Computed values

According to r2SCAN meta-GGA, Nb<sub>4</sub>Cu (Fmmm, No. 69) has a density of electronic states g(E) within roughly 0.2 eV on either side of the Fermi level of 0.867 states/eV per atom. According to DFT (PBEsol), MgHgMo2N4 (P-3m1) has a density of electronic states g(E) within roughly 0.2 eV on either side of the Fermi level of 0.363 states/eV per atom. According to WC, In<sub>2</sub>AsN (P4/mmm, No. 123) (external pressure of 2 GPa) has a density of electronic states g(E) within roughly 0.2 eV on either side of the Fermi level of 0.450 states/eV per atom and an average band velocity magnitude at E<sub>F</sub> of 5.429 10⁵ m/s. At the optB86b-vdW level, BaLaPd<sub>2</sub>P<sub>2</sub> (P-3m1, No. 164) (external pressure of 1.5 GPa) shows a density of electronic states g(E) within roughly 0.2 eV on either side of the Fermi level of 0.267 states/eV per atom. According to WC, AgAl<sub>3</sub> (Pmmm, No. 47) has a density of electronic states g(E) within roughly 0.2 eV on either side of the Fermi level of 0.321 states/eV per atom. At the r2SCAN meta-GGA level, Al<sub>2</sub>B (R-3m, No. 166) shows a density of electronic states g(E) within roughly 0.2 eV on either side of the Fermi level of 0.255 states/eV per atom, an orientationally averaged unscreened plasma frequency of 9.582 eV, an ab-plane unscreened plasma frequency of 9.753 eV, an ω<sub>p</sub> ∥ c of 9.231 eV, a direction-averaged resistivity scaling figure of merit (ρ<sub>0λ</sub>) of 7.140 10⁻¹⁶ Ω m² and an in-plane ρλ product of 6.957 10⁻¹⁶ Ω m². At the r²SCAN+rVV10 level, Ti<sub>2</sub>ZnGa (P4/mmm, No. 123) shows a density of electronic states g(E) within roughly 0.2 eV on either side of the Fermi level of 0.827 states/eV per atom and an average band velocity magnitude at E<sub>F</sub> of 2.910 10⁵ m/s. At the BEEF-vdW level, Hf<sub>3</sub>Se<sub>2</sub> (I4/mmm, No. 139) shows a density of electronic states g(E) within roughly 0.2 eV on either side of the Fermi level of 0.314 states/eV per atom. According to mBEEF, WRhAl (P3<sub>1</sub>12, No. 151) has a density of electronic states g(E) within roughly 0.2 eV on either side of the Fermi level of 0.562 states/eV per atom. According to DFT-LDA, Pd3In (Pm-3m) (+1.6% uniaxial strain along [110]) has a density of electronic states g(E) within roughly 0.2 eV on either side of the Fermi level of 0.847 states/eV per atom and an average band velocity magnitude at E<sub>F</sub> of 3.451 10⁵ m/s. According to HSE06 hybrid DFT, Co<sub>2</sub>AlGe<sub>2</sub> (P-3m1, No. 164) has a density of electronic states g(E) within roughly 0.2 eV on either side of the Fermi level of 0.262 states/eV per atom, a polycrystalline shear modulus in the Voigt-Reuss-Hill approximation of 73.06 GPa, a VRH Young's modulus of 189.6 GPa, an elastic stiffness constant C<sub>11</sub> of 232.5 GPa, an elastic stiffness constant C<sub>12</sub> of 73.04 GPa and an elastic stiffness constant C<sub>13</sub> of 114.3 GPa. According to optB88-vdW, zinc monoselenide (ZnSe) (P6<sub>3</sub>/mmc, No. 194) has a density of electronic states g(E) within roughly 0.2 eV on either side of the Fermi level of 0.141 states/eV per atom and an E − E<sub>WZ</sub> of 221.5 meV atom⁻¹. At the TM level, MgRuIrGa (F-43m, No. 216) (in the MgRuIrSn lattice) shows a density of electronic states g(E) within roughly 0.2 eV on either side of the Fermi level of 0.980 states/eV per atom and an average band velocity magnitude at E<sub>F</sub> of 4.449 10⁵ m/s. At the DFT (PBEsol) level, WMoRhRu (Pmmm, No. 47) shows a density of electronic states g(E) within roughly 0.2 eV on either side of the Fermi level of 0.784 states/eV per atom, an average band velocity magnitude at E<sub>F</sub> of 5.765 10⁵ m/s, a polycrystalline shear modulus in the Voigt-Reuss-Hill approximation of 150.4 GPa, a VRH Young's modulus of 389.1 GPa, an orientationally averaged unscreened plasma frequency of 7.760 eV and a direction-averaged resistivity scaling figure of merit (ρ<sub>0λ</sub>) of 5.863 10⁻¹⁶ Ω m². According to AM05, AgYZn<sub>4</sub> (P6/mmm, No. 191) has a density of electronic states g(E) within roughly 0.2 eV on either side of the Fermi level of 0.438 states/eV per atom. According to r²SCAN+SOC, HfNbCSn (P-6m2, No. 187) has a density of electronic states g(E) within roughly 0.2 eV on either side of the Fermi level of 0.557 states/eV per atom. According to DFT (PBEsol), W4Cr (I4/m) has a density of electronic states g(E) within roughly 0.2 eV on either side of the Fermi level of 0.550 states/eV per atom, a polycrystalline shear modulus in the Voigt-Reuss-Hill approximation of 142.3 GPa, a VRH Young's modulus of 370.5 GPa, an elastic stiffness constant C<sub>11</sub> of 505.0 GPa, an elastic stiffness constant C<sub>12</sub> of 227.0 GPa and an elastic stiffness constant C<sub>13</sub> of 200.7 GPa. According to DFT-LDA, In3PAs2 (I4/mmm) has a density of electronic states g(E) within roughly 0.2 eV on either side of the Fermi level of 0.540 states/eV per atom. According to r2SCAN meta-GGA, SrMgYWO<sub>6</sub> (Cm, No. 8) has a density of electronic states g(E) within roughly 0.2 eV on either side of the Fermi level of 0.464 states/eV per atom. According to r²SCAN+SOC, Lu2CuAu (Fm-3m) has a density of electronic states g(E) within roughly 0.2 eV on either side of the Fermi level of 0.462 states/eV per atom. According to DFT-LDA, Ti<sub>2</sub>Mo<sub>2</sub>C<sub>3</sub> (C2/m, No. 12) (+2.25% isotropic strain within the (001) plane) has a density of electronic states g(E) within roughly 0.2 eV on either side of the Fermi level of 0.423 states/eV per atom. According to HISS, Ti<sub>6</sub>AgGe (P-6m2, No. 187) (in the Ti<sub>6</sub>AgSn lattice) (remark: doubtful: the average over energy may be far from the value at the Fermi level itself, and can even change the other way) has a density of electronic states g(E) within roughly 0.2 eV on either side of the Fermi level of 0.694 states/eV per atom. At the rMS-RPBEl level, dhcp Pd (P63/mmc) (-0.8% uniaxial strain along [11-20]) shows a density of electronic states g(E) within roughly 0.2 eV on either side of the Fermi level of 2.050 states/eV per atom, an average band velocity magnitude at E<sub>F</sub> of 2.516 10⁵ m/s, an E(ε) − E(0) of 0.324 meV atom⁻¹ and an applied uniaxial stress (σ > 0 for tension) of -1.070 GPa. According to DFT (PBEsol), TiW2Nb3C3 (R3) has a density of electronic states g(E) within roughly 0.2 eV on either side of the Fermi level of 0.420 states/eV per atom, a polycrystalline shear modulus in the Voigt-Reuss-Hill approximation of 130.6 GPa, a VRH Young's modulus of 334.7 GPa, an elastic stiffness constant C<sub>11</sub> of 468.8 GPa, an elastic stiffness constant C<sub>12</sub> of 140.3 GPa and an elastic stiffness constant C<sub>13</sub> of 151.3 GPa. According to HSE06 hybrid DFT, Ti2WIn (P4/mmm) (+3% uniaxial strain along [110]) has a density of electronic states g(E) within roughly 0.2 eV on either side of the Fermi level of 0.429 states/eV per atom, an average band velocity magnitude at E<sub>F</sub> of 4.508 10⁵ m/s, an E(ε) − E(0) of 10.38 meV atom⁻¹ and an applied uniaxial stress (σ > 0 for tension) of 6.348 GPa. At the DFT-LDA level, LaAgIn<sub>5</sub> (P4/mmm, No. 123) shows a density of electronic states g(E) within roughly 0.2 eV on either side of the Fermi level of 0.445 states/eV per atom. According to r²SCAN+rVV10, TiVS<sub>2</sub>Te<sub>2</sub> (P-6m2, No. 187) has a density of electronic states g(E) within roughly 0.2 eV on either side of the Fermi level of 0.566 states/eV per atom, a spin polarization near the Fermi level of 16.20 % and a largest local spin magnetic moment μ<sub>spin</sub> of 1.295 Bohr magnetons. At the DFT-LDA level, Ba<sub>2</sub>ZnAu (P3m1, No. 156) shows a density of electronic states g(E) within roughly 0.2 eV on either side of the Fermi level of 1.070 states/eV per atom. At the HSE06+D3(BJ) level, ZrTiTe<sub>4</sub> (P2/m, No. 10) (+1.2% isotropic strain within the (100) plane) shows a density of electronic states g(E) within roughly 0.2 eV on either side of the Fermi level of 0.246 states/eV per atom, an E(ε) − E(0) of 2.751 meV atom⁻¹ and a half-trace of the in-plane stress tensor (compression negative) of 1.337 GPa. According to MGGAC, ZrRhAl<sub>2</sub> (Cmcm, No. 63) has a density of electronic states g(E) within roughly 0.2 eV on either side of the Fermi level of 0.524 states/eV per atom. According to DFT-LDA, cubic zirconium trialuminide has a density of electronic states g(E) within roughly 0.2 eV on either side of the Fermi level of 0.466 states/eV per atom and an average band velocity magnitude at E<sub>F</sub> of 7.013 10⁵ m/s. At the vdW-DF-cx level, PdB (Cmcm, No. 63) (in the NiB lattice) shows a density of electronic states g(E) within roughly 0.2 eV on either side of the Fermi level of 0.219 states/eV per atom and an average band velocity magnitude at E<sub>F</sub> of 6.800 10⁵ m/s.